First-principles data

We ran DFT-HSE06 on Ga$_2$AlAsTe$_3$ in Cc, no. 9 and found that its formation energy is -0.47 eV per atom.

When Ni$_3$Zn(110) surface in Pm$\bar{3}$m, no. 221 is calculated with DFT-r2SCAN, the surface energy is 2.15 J/m².

When CrTaO$_4$ (chromium tantalate) in I4$_1$md, no. 109 is calculated with DFT-r2SCAN, the density is 7.56 g/cm³, the energy above competing phases is -18 meV/atom and the cohesive energy is 6.61 eV/atom.

We ran a fit to the RPA's screening (on r²SCAN's bands) on K2AgVSe4 in Fddd and found that its inverse range of the screening is 1.18 Å⁻¹.

We ran r²SCAN+rVV10 on a neutral vacant selenium site (VSe) in PdSe (palladium(II) selenide) in P4$_2$/m, no. 84 (Se-rich) and found that its formation energy is 3.10 eV.

We ran DFT-r2SCAN on the (210) surface of gupeiite (triiron silicide) and found that its work function is 4.34 eV.

We ran DFT-r2SCAN on Ho$_2$NiSi$_3$ in Fmmm, no. 69 and found that its volume is 18.1 Å³ per atom.

When Bi$_{23}$ScGe$_2$O$_{40}$ in P1, no. 1 is calculated with r²SCANh, the volume is 15.9 Å³ per atom.

We ran DFT-r2SCAN on CeTi$_4$N$_6$ in Cmcm, no. 63 and found that its formation energy is -1.80 eV per atom.

When alpha-titanium is calculated with r²SCAN+rVV10, the formation energy is 0.02 eV per atom.

When Ag16Ga7Al8AsS32 in I-4 is calculated with r²SCANh, the magnetic moment is 0.00 μB per atom.

When NaPr3Te4 in Pm-3m is calculated with r²SCAN+rVV10, the shear modulus is 29 GPa and the Young's modulus is 74 GPa.

We ran r²SCANh on PrSc15In16O48 in R3 (remark: 4f levels left out) and found that its calculated band gap with spin-orbit coupling is 4.62 eV.

When AgCd in Pm$\bar{3}$m, no. 221 is calculated with DFT-r2SCAN, the magnetic moment is 0.00 μB per atom.

We ran DFT-HSE06 on La$_2$Sn$_2$O$_7$ (lanthanum stannate) in Fd$\bar{3}$m, no. 227 and found that its calculated least direct gap is 4.40 eV and its calculated band gap with spin-orbit coupling is 4.39 eV. In experiments on La2Sn2O7 (Fd-3m), the band gap is 4.3 eV (pyrochlore) and the band gap is 4.5 eV (pyrochlore).

We ran DFT-r2SCAN on Cu$_2$BeSiTe$_4$ in I$\bar{4}$2m, no. 121 and found that its energy of the cheapest swap of two unlike atoms is -0.01 eV.

When Ca$_2$PbO$_4$ (calcium plumbate) in Pbam, no. 55 is calculated with DD-r²SCANH with spin-orbit coupling, the excess of the least direct gap over the band gap by DD-r2SCANH is 0.30 eV.

We ran r²SCAN+rVV10 on the (101) surface of TaMo2 in I4/mmm and found that its work function is 3.95 eV.

We ran DFT-r2SCAN on SbB$_3$O$_6$ in C2, no. 5 and found that its density is 3.76 g/cm³ and its cohesive energy is 6.10 eV/atom.

When Sr3Ag3In8 in Immm is calculated with DFT-r2SCAN, the magnetic moment is 0.00 μB per atom.

When Pd$_7$InGe$_2$(001) surface in I4/mmm, no. 139 is calculated with DFT-r2SCAN, the surface energy is 1.40 J/m².

When Pm$_{15}$ScSe$_8$O$_{48}$ in P1, no. 1 is calculated with DFT-HSE06 (remark: 4f levels left out), the calculated band gap is 4.80 eV.

We ran DFT-r2SCAN on K3Au3Tl2 in Cmcm and found that its volume is 30.2 Å³ per atom.

When Zr4AlSi in I422 is calculated with RPBE (remark: −1.35 eV and −1.67 eV on other faces), the adsorption energy of NH2 by RPBE is -1.25 eV.